Calculated properties

diamond cubic Si [Fd-3m], defect pair of substitutional S and substitutional S, charge +2, atom: S with 3 Si at 2.29 Å, part of the defect by r2SCAN ΔSCF (remark: such values missed their lab check, which had only other elements; one k-point can split like atoms by about 0.3 eV; less sure, as charge may have moved towards the hole) -> core-level S 2p binding-energy shift (relative to S on Si's site at charge 0) 0.63 eV, final-state (screening) part of the S 2p shift (relative to S on Si's site at charge 0) 0.44 eV
low quartz (SiO2), defect pair of S on the O site and S on the O site, charge +2, atom: S with 1 S at 2.13 Å and 2 Si at 2.21 to 2.32 Å, part of the defect by PBEsol ΔSCF on r2SCAN geometries (remark: such values missed their lab check, which had only other elements; less sure, as charge may have moved towards the hole) -> core-level S 2p binding-energy shift (relative to S on O's site at charge 0) 3.95 eV
Al2O3 (amorphous) on MoS2 (monolayer), S atom (bonded to 3 Mo at 2.38 to 2.40 Å; 3.2 Å from the defect's centre; 1.5 Å into the monolayer MoS2 from the interface) at an O dangling bond (backed by one Al) (charge -1; 1.3 Å into the amorphous Al2O3 from the interface) in a stack by HSE06 ΔSCF on HSE06+D3(BJ) geometries (remark: atoms' shifts narrowly missed their lab check; one small model of the interface) -> core-level S 2p binding-energy shift (relative to the same atom without the defect) -0.26 eV
molybdenite (MoS2) [P63/mmc], H interstitial, 2H polytype, at the measured lattice, charge +1, atom: S with 1 H at 1.37 Å and 3 Mo at 2.37 Å, 1.4 Å from the defect by PBEsol ΔSCF on r2SCAN geometries (remark: such values missed their lab check, which had only other elements) -> core-level S 2p binding-energy shift (relative to the perfect crystal) 1.97 eV
h-BN on monolayer MoS2, S atom (bonded to 3 Mo at 2.39 Å; 1.5 Å into the monolayer MoS2 from the interface) in a stack by r2SCAN ΔSCF on HSE06+D3(BJ) geometries (remark: atoms' shifts narrowly missed their lab check; one small model of the interface) -> core-level S 2p binding-energy shift (relative to the mean line inside the monolayer MoS2) 0.00 eV
monoclinic ZrO2 [P21/c], S on the O site, charge +2, on the O site with 3 Zr at 2.05 to 2.16 Å, atom: S with 1 O at 1.70 Å and 4 Zr at 2.52 to 3.33 Å, part of the defect by r2SCAN ΔSCF (remark: such values missed their lab check, which had only other elements) -> core-level S 2p binding-energy shift (relative to S on O's site at charge 0) 3.04 eV, initial-state part of the S 2p shift (relative to S on O's site at charge 0) 2.92 eV, final-state (screening) part of the S 2p shift (relative to S on O's site at charge 0) 0.12 eV
SiO2 (amorphous) on MoS2 (monolayer), S atom (bonded to 3 Mo at 2.39 Å; 2.8 Å from the defect's centre; 1.5 Å into the monolayer MoS2 from the interface) at an O dangling bond (backed by one Si) (charge -1; 0.7 Å into the amorphous SiO2 from the interface) in a stack by HSE06 ΔSCF on HSE06+D3(BJ) geometries (remark: atoms' shifts narrowly missed their lab check; one small model of the interface) -> core-level S 2p binding-energy shift (relative to the same atom without the defect) -0.62 eV
2H-WS2, defect pair of C on the S site and C on the S site, 2H polytype, at the measured lattice, charge -2, atom: S with 3 W at 2.39 to 2.42 Å, 3.2 Å from the defect by PBEsol ΔSCF on r2SCAN geometries (remark: such values missed their lab check, which had only other elements) -> core-level S 2p binding-energy shift (relative to the perfect crystal) -0.97 eV